Calculated properties

mTASK gives Sr₂NF [#166] an effective mass of electrons of 0.62 mₑ.

r2SCAN+rVV10 gives SbAlSe₃ [#160] an effective mass of electrons of 0.30 mₑ.

LDA predicts that Rb₂AsPS₄ [#1] (remark: doubtful) has an effective mass of electrons of 0.96 mₑ.

MS1 predicts that BeAg₂TiS₄ (beryllium silver titanium sulfide) [#121] has an effective mass of electrons of 2.49 mₑ.

optPBE-vdW gives Sc2SiGeS6 [R3] an effective mass of electrons of 1.35 mₑ.

r2SCAN predicts that Ta₂K₃PO₉ [#164] has an effective mass of electrons of 0.59 mₑ.

r2SCAN predicts that Li₃AuCl₄ (lithium gold chloride) [#160] has an effective mass of electrons of 0.73 mₑ.

sX-LDA predicts that Cs2KOI [P4/mmm] has an effective mass of electrons of 0.40 mₑ.

MS-B86bl predicts that RbKS (rubidium potassium sulfide) [#131] has an effective mass of electrons of 0.39 mₑ.

r2SCAN gives GaAlSrB₂O₇ [#146] an effective mass of electrons of 0.55 mₑ.

HISS+SOC predicts that CsK4CuO2S [P4/mmm] has an effective mass of electrons of 0.79 mₑ.

mTASK gives YNa₃P₂O₈ [#12] an effective mass of electrons of 2.28 mₑ.

HSE06 gives Y2HfTiN2O4 [C2] an effective mass of electrons of 0.78 mₑ.

r2SCAN gives AlInGaBAs4 [Pm] an effective mass of electrons of 0.21 mₑ.

r2SCAN+rVV10 predicts that ZnAg₂SiTe₄ [#82] has an effective mass of electrons of 0.12 mₑ.

r2SCAN gives Sc₄Al₃GaO₁₂ (scandium aluminum gallium oxide) [#2] an effective mass of electrons of 3.49 mₑ.

r2SCAN+rVV10 predicts that HfZrSnS₆ (hafnium zirconium tin sulfide) [#8] has an effective mass of electrons of 0.58 mₑ.

LDA gives NaKPdC2 [P3m1] an effective mass of electrons of 0.29 mₑ.

rVV10 predicts that In2ZrCl6 [P-3m1] has an effective mass of electrons of 0.96 mₑ.

LDA gives YSAt [#11] an effective mass of electrons of 0.91 mₑ.

HSE06 predicts that Ge₂AlTaO₆ [#166] has an effective mass of electrons of 0.55 mₑ.

r2SCAN predicts that Sb2SiO5 [Cmc21] (remark: doubtful: it relaxed to a cell whose proportions differ from the given one's by over 8%) has an effective mass of electrons of 0.49 mₑ.

PBEsol gives ZnCdOS [Cc] an effective mass of electrons of 0.09 mₑ.

r2SCAN gives Sr₂HfPtO₆ (strontium hafnium platinum oxide) [#12] (remark: doubtful) an effective mass of electrons of 0.49 mₑ.